With PET-OMAD-S (machine-learned potential), we obtain for ZnGaN2 (space group P-4m2) a volume of 11.5 Å³ per atom.
Calculations on BaSrMgMoO6 (space group No. 216) with AM05 yield a lowest optical phonon at the zone centre (negative if imaginary) of -56.72 cm⁻¹, a mean electronic relative permittivity of 4.862, a long-wavelength refractive index (mean over directions) of 2.205 and a birefringence (extraordinary less ordinary index) of 0.000.
With r2SCAN+D3(BJ), we obtain for ordered Rb0.6Li0.4I (space group No. 71) a computed band gap of 4.21 eV.
With r2SCAN0+SOC, we obtain for BaVBiO6 (space group No. 149) a volume of 15.3 Å³ per atom.